Computed values

Within DFT (r2SCAN), intermetallic MnNi₆Zn₅ (Cmmm) is found to have a PDOS(EF) of manganese 3d orbitals per eV per atom of Mn of 0.21, a PDOS(EF) of nickel 3d orbitals per eV per atom of Ni of 0.31 and a PDOS(EF) of zinc 3d orbitals per eV per atom of Zn of 0.009.
intermetallic Ba₃Zn₂Sn₂ (C2/m) was studied in DFT (r2SCAN), where its optical absorption per unit volume of a small spherical particle in water between 400 and 700 nm equals 19 μm²/μm³ and its optical absorption per unit volume of a small spherical particle in water between 700 and 1350 nm equals 6.7 μm²/μm³.
intermetallic LaZnTl (P6₃/mmc) was studied in DFT (r2SCAN), where its second-order elastic constant C11 equals 131 GPa, its second-order elastic constant C12 equals 34.8 GPa, its second-order elastic constant C13 equals 38.7 GPa, its second-order elastic constant C33 equals 69.5 GPa and its second-order elastic constant C44 equals 46.7 GPa.
CsFePuCl₆ (cesium iron plutonium chloride) (C2) was studied in r2SCAN+U+rVV10, where its calculated VBM–CBM gap equals 1.10 eV.
Zr2ZnN (Cmcm) was studied in DFT (r2SCAN), where its shear modulus equals 93.2 GPa, its modulus of elasticity equals 232 GPa, its Poisson coefficient equals 0.24, its D_calc equals 6.97 g/cc, its inverse volume compressibility equals 149 GPa and its AU equals 0.19.
intermetallic Mg₅Sn₃ (Cmmm) was studied in DFT (r2SCAN), where its second-order elastic constant C11 equals 75.7 GPa, its second-order elastic constant C12 equals 27.8 GPa, its second-order elastic constant C13 equals 38.7 GPa, its second-order elastic constant C22 equals 53.4 GPa, its second-order elastic constant C23 equals 18.0 GPa and its second-order elastic constant C33 equals 83.7 GPa.
Ca2MgNi2 (Immm) was studied in DFT (r2SCAN), where its compression modulus equals 51 GPa.
Within DFT (r2SCAN), Y₂Fe₅B₄ (yttrium iron boride) (Fmmm) is found to have a magnetic moment per atom of 0.46 Bohr magnetons per atom.
LaIrBr (lanthanum iridium bromide) (P-3m1) was studied in r2SCAN+rVV10, where its Vzz at the La nucleus equals -5.10 ×10²¹ V/m², its EFG asymmetry (La) equals 0.00, its abs(CQ) for La equals 25.4 MHz, its frequency of the uppermost La NQR line equals 5.44 MHz, its Vzz at the Br nucleus equals -1.70 ×10²¹ V/m² and its EFG asymmetry (Br) equals 0.00.
Within DFT (r2SCAN), intermetallic LaPd₂Sn (P6₃/mmc) is found to have an occupation n_5s per Sn atom of 1.4, a mean energy of the filled tin 5s states measured from the Fermi level of -7.86 eV, an occupation n_5p per Sn atom of 2.8 and a mean energy of the filled tin 5p states measured from the Fermi level of -2.76 eV.
Within r2SCAN+U, W₂Ni₂CaSr₃O₁₂ (P1) is found to have an electron DOS mass mde of 4.7 m_e, a CB effective density of states at room temperature of 2.5e+20 cm^-3, a ΔE to next CB (same spin) of 0.01 eV, a valence-band hole effective mass of 4.7 m_e, a mdh* of 5.1 m_e and an effective density of states in the valence band at room temperature of 2.9e+20 cm^-3.
Within DFT (r2SCAN), IrZnTeO₆ (P-31c) is found to have a second-order elastic constant C11 of 315 GPa, a second-order elastic constant C12 of 141 GPa, a second-order elastic constant C13 of 86.1 GPa, a second-order elastic constant C33 of 160 GPa, a second-order elastic constant C44 of 47.0 GPa and a second-order elastic constant C15 of -22.0 GPa.